Simulation summary

amorphous Ga₂O₃, O atom (bonded to 3 Ga; to 4 Ga without the defect; 3.31 Å from the defect) at interstitial H (charge +1; as a hydroxyl; nearest metals Ga at 2.4 Å, Ga at 2.5 Å, Ga at 2.6 Å, Ga at 2.7 Å and Ga at 3.2 Å); r2SCAN (remark: not checked against measurements; a learned potential made the glass; without the cell's charged background, about 0.2 eV higher per unit of positive charge; with the core hole its sign may differ); O 1s binding energy shift in the initial-state approximation, relative to the O mean in the pristine film: -0.64 eV; initial-state oxygen 1s core-electron binding energy minus that of the same atom without the defect: -0.24 eV
amorphous indium gallium oxide with an atomic In:Ga ratio of 3:1, O atom (bonded to 3 In; 3.74 Å from the defect) at interstitial H (charge -1; as a hydroxyl; nearest metals Ga at 2.5 Å, Ga at 2.5 Å, In at 2.5 Å, In at 2.6 Å and In at 2.7 Å); r2SCAN (remark: not checked against measurements; a learned potential made the glass; metals trap two of the electrons, and in HSE06 such forms are almost never as stable as charge +1; without the cell's charged background, about 0.2 eV higher per unit of positive charge; with the core hole its sign may differ); O 1s binding energy shift in the initial-state approximation, relative to the O mean in the pristine film: 0.10 eV; initial-state oxygen 1s core-electron binding energy minus that of the same atom without the defect: 0.16 eV
amorphous InGaZnO₄ quenched at 3 K/ps, O atom (neighbours Ga at 1.91 Å (which has 5 O), Ga at 1.92 Å (5 O), Zn at 1.94 Å (4 O); 2.79 Å from the defect) at an O vacancy holding one H (charge +1; as H on metal; the missing O was bonded to 1 Ga and 3 Zn; nearest metals Ga at 1.8 Å, Zn at 1.9 Å, Zn at 2.9 Å, Zn at 3.1 Å and Ga at 3.3 Å); r2SCAN (remark: not checked against measurements; a learned potential made the glass; includes a lasting rearrangement of the glass; without the cell's charged background, about 0.2 eV higher per unit of positive charge; with the core hole its sign may differ); O 1s binding energy shift in the initial-state approximation, relative to the O mean in the pristine film: 0.32 eV; initial-state oxygen 1s core-electron binding energy minus that of the same atom without the defect: 0.28 eV
amorphous gallium zinc oxide with an atomic Ga:Zn ratio of 1:5, O atom (bonded to 1 Ga and 3 Zn; 3.85 Å from the defect) at interstitial H (charge -1; as a hydroxyl; nearest metals Zn at 2.5 Å, Zn at 2.5 Å, Zn at 2.6 Å, Zn at 2.6 Å and Zn at 3.1 Å); r2SCAN (remark: not checked against measurements; a learned potential made the glass; metals trap two of the electrons, and in HSE06 such forms are almost never as stable as charge +1; includes a lasting rearrangement of the glass; without the cell's charged background, about 0.2 eV higher per unit of positive charge; with the core hole its sign may differ); O 1s binding energy shift in the initial-state approximation, relative to the O mean in the pristine film: 0.39 eV; initial-state oxygen 1s core-electron binding energy minus that of the same atom without the defect: -0.15 eV